Simulation summary

Hf1 Ir1 Zn1 (#63) was studied in DFT (r2SCAN), where its bulk modulus B equals 181 GPa.
Within DFT (r2SCAN), a (11-24)-oriented surface of Gd1 In1 Zn1 (#194) is found to have a surface formation energy of 1.08 J m⁻².